According to HSE06, the (110) surface of TaRu3Al2 (P4/mmm) (4.3 Å film) has an E$_{vac}$ − E$_F$ of 4.6 eV.
At the PBEsol level, the GaPtSr(11-20) surface (P-6m2) (t$_{film}$ = 8.6 Å) shows an E$_{vac}$ − E$_F$ of 3.4 eV.
At the PBEsol level, CaMg5La4 (P4/mmm) shows a compression modulus of 34 GPa.
According to LDA, Zr4BN2 (Cmcm) has a density of electronic states g(E) within roughly 0.4 eV on either side of the Fermi level of 0.452 states/eV per atom.
At the PBEsol level, the CuNi$_3$(010) surface (C2/m) (t$_{film}$ = 4.9 Å) shows an E$_{surf}$ of 2.6 J/m2.
According to r²SCAN, the SnCs$_2$Cl$_3$Br(100) surface (I4mm) (t$_{film}$ = 13.7 Å) has a calculated minimum vertical band gap of 2.179 eV.
At the PBEsol level, the tetragonal double perovskite AuAgCs$_2$Cl$_6$(100) surface (t$_{film}$ = 7.2 Å) shows a calculated band-gap energy of 1.3 eV.
At the LDA level, BS$_2$ (P2$_1$/c) shows an E$_{form}$ of -0.5 eV/atom.
At the r²SCAN level, the Zr$_3$C(11-20) surface (R-3m) (t$_{film}$ = 4.9 Å) shows a density of electronic states g(E) within roughly 0.2 eV on either side of the Fermi level of 1.214 states/eV per atom.
At the LDA level, the Cu$_2$NiLa(11-20) surface (R3m) (t$_{film}$ = 4.1 Å) (remark: doubtful: it includes the strain energy of another functional's geometry) shows an E$_{surf}$ of 1.6 J/m2.
According to LDA, the HfBaAs$_2$(11-20) surface (R-3m) (t$_{film}$ = 10.0 Å) has a density of electronic states g(E) within roughly 0.2 eV on either side of the Fermi level of 0.285 states/eV per atom.
At the BLYP level, a neutral P vacancy in LiMnPO4 (Cmcm) (28-atom cell) (remark: not the ground state) shows a total spin moment m$_s$ of the cell of 15 Bohr magnetons and a largest on-site spin moment of 3.460 Bohr magnetons.
At the PBEsol level, tungsten at the tin position (W$_{Sn}$) in SnSr$_2$O$_4$ (Cmce) (1 out of 4) shows a total spin moment m$_s$ of the cell of 1.944 Bohr magnetons and a largest on-site spin moment of 0.882 Bohr magnetons.
At the EV93 level, F2 O4 S1 Se1 Tl2 (Pm) (remark: doubtful) shows an effective mass of electrons of 1.40 mₑ.
According to HSE06, the (010) surface of CsPbAs (R3m) (6.5 Å film) has an electron affinity of 2.3 eV.
At the PBEsol level, Sr2CaAg3 (P-3m1) shows a density of electronic states g(E) within roughly 0.4 eV on either side of the Fermi level of 0.694 states/eV per atom.